DFT results

an Ag5IF4(31-2) slab (C2/m, no. 12) was studied in r²SCAN (remark: about 0.4 eV more on a face of like energy; the crystal distorts in a learned potential), where its semilocal ionisation energy equals 5.49 eV and its semilocal electron affinity equals 5.04 eV. Within r2SCAN+rVV10, a Bi2Ti3O9(100) slab (Ima2, no. 46) (remark: from the mean of two faces 1.1 eV apart) is found to have a semilocal ionisation energy of 5.64 eV and a semilocal electron affinity of 2.99 eV.